Formula, Symmetry, Case, Theory, Remark, Highest zone-center phonon [cm⁻¹]
AlSe, R-3m, on the lattice of AlTe, vdW-DF2, without LO-TO splitting, 394
tetragonal C1 Sc2 Sn2 Y2, I4/mmm, -, DFT (PBEsol), without LO-TO splitting, 502